Simulation summary

- Zr2Co5AlB2 [P4/mbm], (111) surface: DFT (r2SCAN) surface energy 2.59 J/m2
- Cs2CoTe3O12 [R-3m]: r2SCAN+U density 5.88 g/cm³, energy above competing phases -24 meV/atom
- CsRaBiTeO6 [P42/mmc]: DFT (PBEsol) binding energy of a hydrogen-like donor 3.47 meV, orbital radius of a hydrogen-like donor 58.9 Å, static permittivity that screens a point charge 35.5
- Li2TeF6 [P-31m]: DFT (r2SCAN) density 4.13 g/cm³, energy above competing phases 60 meV/atom, cohesive energy 3.80 eV/atom